Q: What does PBEsol ΔSCF on r2SCAN geometries give for a Hf atom (bonded to 6 O at 2.05 to 2.18 Å and 1 H at 2.21 Å; bonded to the added H; 2.8 Å into the monoclinic HfO2(010) from the electrode's outer plane) at H on O's site (1.8 Å into the monoclinic HfO2(010) from the electrode's outer plane) in a stack of sandwich of m-phase HfO₂(010) between tungsten (110) slabs (oxygen content raised by 5.6 atoms per nm²) (remark: atoms' shifts narrowly missed their lab check; one small model of the interface; includes a wider rearrangement of the stack; a final state screened by an electron from the metal, up to 1 eV under the poorly screened one; the oxide's binding energies are probably too high)?
A: The Hf 4f binding energy relative to gas-phase HfF₄ (solid referenced to the Fermi level, gas to the vacuum level) is -9.01 eV.